Calculated properties

m-ZrO2 (011) slab in vacuum (P21/c, 8 cation layers), in-plane lattice constants optimized, areas taken before relaxation, unpassivated; r²SCAN+rVV10 (remark: not checked against measurements); mean bond length of O bound to 2 cations (at the surface): 1.98 Å; mean Bader charge of O bound to 2 cations (at the surface): -1.21 e; mean bond length of O bound to 3 cations (at the surface): 2.14 Å; mean Bader charge of O bound to 3 cations (at the surface): -1.33 e
a free-standing (101) film of 8 cation layers cut from polar orthorhombic (Pca21) HfO2, polar axis c, with 1 × (OH⁻ added on the positive face and H⁺ added on the negative face) per 36 Å² cell; r²SCAN+rVV10 (remark: not checked against measurements); mean bond length of O bound to 2 cations (at the polarization's positive face): 2.02 Å; mean Bader charge of O bound to 2 cations (at the polarization's positive face): -1.28 e; mean bond length of O bound to 3 cations (at the polarization's positive face): 2.16 Å; mean Bader charge of O bound to 3 cations (at the polarization's positive face): -1.32 e; mean bond length of OH bound to 2 cations (at the polarization's positive face): 2.20 Å; mean Bader charge of OH bound to 2 cations (at the polarization's positive face): -0.69 e
a free-standing (101) film of 12 cation layers cut from non-polar orthorhombic (Pbcn) Hf0.5Zr0.5O2, indexed on a 4.9 × 5.7 × 5.2 Å cell, Hf and Zr in alternate planes, bare; r²SCAN+rVV10 (remark: not checked against measurements); mean bond length of O bound to 2 cations (at the face with the higher vacuum level): 2.01 Å; mean Bader charge of O bound to 2 cations (at the face with the higher vacuum level): -1.24 e; mean bond length of O bound to 3 cations (at the face with the higher vacuum level): 2.11 Å; mean Bader charge of O bound to 3 cations (at the face with the higher vacuum level): -1.31 e